Simulation summary

freestanding (101)-oriented ZrO<sub>2</sub> thin film 6 cation layers thick, cut from the ferroelectric orthorhombic Pca2_1 phase, polar axis c, with 1 × (OH⁻ added on the positive face and H⁺ added on the negative face) per 37 Å² cell by LDA on r2SCAN+rVV10 geometries (remark: not checked against measurements) -> surface energy (mean of both faces, relative to the crystal and free H2O at 0 K) 1.3 J/m^2, formation energy relative to monoclinic P21/c bulk and gas-phase H<sub>2</sub>O at 0 K 544.7 meV per cation, parent-crystal ΔE vs. bulk monoclinic (P21/c) 40.1 meV per cation, ΔE<sub>rxn</sub> per pair of charges added to the faces (clean-slab reference, H<sub>2</sub>O consumed, exothermic if negative) -2.836 eV
Si, niobium interstitial (Nb<sub>i</sub>), charge +1, spin 1, about C3v symmetry, nucleus: Si with 4 Si at 2.33 to 2.44 Å and 1 Nb at 2.49 Å, 2.49 Å from the atom with the most spin, mean of 3 alike by r2SCAN on HSE06 geometries (remark: sensitive to the k-mesh; the isotropic part lacks core polarization) -> isotropic hyperfine interaction with the ²⁹Si nucleus 13.2 MHz, ²⁹Si anisotropic hyperfine parameter b (with A∥ = a + 2b) 0.91 MHz
gas-phase dissociation ZrCp(OH) → Zr(OH) + Cp by PBE0-D3(BJ)//ωB97X-D3(BJ) (remark: not checked against measurements) -> BDE at 0 K 4.74 eV
Co(CO)<sub>3</sub>(NO) adsorbed on the Si-terminated CoSi<sub>2</sub>(111) surface precovered with 16.1 Si atoms/nm², 1.12 nm² cell by rev-vdW-DF2 (remark: this method missed its lab check on clean surfaces; it binds differently on the clean surface) -> adsorption energy penalty vs. the clean surface (positive = weaker binding) -0.38 eV
wurtzite AlN [P63mc], C on N's site next to Ge on Al's site, in its lowest form at each charge by DD-r2SCAN (remark: not checked against measurements) -> lowest of the three principal elastic dipole components, charge +1, Fermi level pinned to the VBM (positive = lattice dilation) 2.9 eV, elastic dipole P<sub>mid</sub> (intermediate eigenvalue, positive for outward expansion of the crystal), charge +1, E<sub>F</sub> = VBM 4.0 eV, highest principal component of the elastic dipole tensor, P<sub>max</sub> (charge state +1, Fermi level at the valence band maximum, positive for expansion of the host) 9.6 eV
ZrCo<sub>6</sub>Ge<sub>6</sub> [#191] by DFT-r2SCAN -> a 5.020 Å, unit-cell edge length c 7.683 Å; vs experiment: a = 5.061, c = 7.808 Å (single crystal, X-ray diffraction)
non-crystalline In-Ga oxide of metal composition In:Ga = 3:1, In atom (neighbours O at 2.15, 2.17, 2.17, 2.19, 2.19 and 2.23 Å; nearest metal In at 3.19 Å; 2.63 Å from the defect) at interstitial H (charge +1; as a hydroxyl; nearest metals In at 2.6 Å, In at 2.6 Å, Ga at 2.8 Å, In at 2.8 Å and In at 3.2 Å) by DFT-r2SCAN (remark: such values missed their lab check, which had only other elements; a learned potential made the glass; includes a lasting rearrangement of the glass) -> ¹¹⁵In NQCC (C_Q) 148 MHz, quadrupole asymmetry parameter η 0.46
gas-phase dissociative ionization e⁻ + TaPhF4 → TaPhF3 + F⁺ + 2 e⁻ by B2GP-PLYP-D3(BJ)//ωB97X-D3(BJ) (remark: not checked against measurements) -> 0 K thermochemical limit for the reaction 23.57 eV
a-SiO<sub>2</sub> (4.1 Si-CH<sub>3</sub>/nm²), C atom (in a molecule with no bond to the surface; bonded to 2 H and 2 C) of intact adsorbed Si(nPr)(OMe)3, coverage 0.69 per nm² by r2SCAN+rVV10 (remark: one small patch, and a learned potential made the glass) -> distance from C to its nearest bonded H neighbour 1.09 Å, largest bonded C–H distance 1.10 Å, C-C bond length (min) 1.52 Å, max. C-C bond distance 1.53 Å, perpendicular height above the outermost heavy atom of the adsorbate-free substrate 1.1 Å
surface decomposition of HCHO* to HCO* + H* on the Si termination of Mo<sub>3</sub>Si(110) by optB88-vdW//rev-vdW-DF2 (remark: the same calculation in rev-vdW-DF2 missed its lab check) -> activation energy from the adsorbed reactant 0.60 eV, apparent activation energy relative to the gas-phase reactant -0.71 eV
twofold-coordinated O with a dangling bond (bonded to two Hf) near the a-HfO<sub>2</sub>/monolayer-MoS<sub>2</sub> interface, 1.2 Å into the amorphous HfO2 from interface 1 by TASK (remark: one site in one model; the same calculation in HSE06 missed its lab check) -> Fermi level at the 0/-1 charge-state crossover, relative to the monolayer MoS<sub>2</sub> VBM 0.15 eV
amorphous multicomponent oxide with In, Ga and Zn cations in a mole ratio of 3:1:2, mean spectrum of 8 random O atoms, defect-free, quenched sample 3, 1 eV broadening, energy scale calibrated to ZnO's measured peak by r2SCAN with a full core hole (remark: such values missed their lab check; a learned potential made the glass) -> O K-edge XANES onset energy at σ = 0.25 Mb 531.84 eV, O K-edge XAS centroid (528–548 eV) 538.47 eV, O K-edge XAS peak position (only peak) 533.7 eV
amorphous InGaZnO4 of low density (5.53 g/cm³), O atom (neighbours Ga at 1.80 Å (which has 4 O), In at 2.09 Å (5 O), In at 2.23 Å (6 O); 2.73 Å from the defect) at an O vacancy holding two H (charge 0; as two H on metals; the missing O was bonded to 2 In and 1 Zn; nearest metals In at 2.0 Å, Zn at 2.1 Å, In at 2.1 Å, Zn at 3.6 Å and Zn at 3.6 Å) by LAK on r2SCAN geometries (remark: such values missed their lab check; a learned potential made the glass) -> nuclear quadrupole coupling constant C_Q of ¹⁷O 3.76 MHz, quadrupole asymmetry parameter η 0.74
CuAl [#12], single Al self-diffusion hop by the vacancy mechanism, 2.88 Å jump with fractional vector -0.12, 0, -0.5, from the 2d Al site to the 4i Al site whose nearest neighbor is Cu at 2.50 Å, cell with β = 125° by DFT-PBEsol (remark: not checked against measurements) -> saddle-point energy relative to the initial state 0.08 eV, reverse migration barrier 0.77 eV
the reaction IrCl* → Ir* + Cl* on Si-terminated IrSi(011) (axes b < a < c) by rev-vdW-DF2 -> d<sub>TS</sub>(Ir-Cl), breaking bond 2.75 Å, TS imaginary mode frequency with a frozen slab (absolute value) 63 cm-1, Q<sub>ads</sub>^TS (Bader, net) -1.29 e, zero-point vibrational energy correction to the forward reaction barrier -0.01 eV
O interstitial within a freestanding 2H-WSe<sub>2</sub> monolayer by r2SCAN+rVV10 (remark: not checked against measurements) -> E<sub>f</sub>(q = 0), O<sub>2</sub> gas reference -0.38 eV